First-principles data

* titanium monosilicide (TiSi) (space group Pnma, #62), Mo-on-Ti substitution, chemical-potential range limited by precipitation of the pure elements or by vacancies forming spontaneously, without other compounds as competing phases: DFT-r2SCAN (remark: not checked against measurements) Mo impurity formation energy in the Ti-rich limit, referenced to bulk Mo 1.06 eV, Mo impurity formation energy in the Si-rich limit, referenced to bulk Mo -0.55 eV
* Ti5Si3 (space group P63/mcm), interstitial N, most stable site, N next to 6 Ti, N taken from NH3 with release of H2: RPBE on rescaled r²SCAN geometries (remark: not checked against measurements) solution energy without ZPE correction -2.30 eV, solution energy E_sol with r²SCAN ZPE -2.72 eV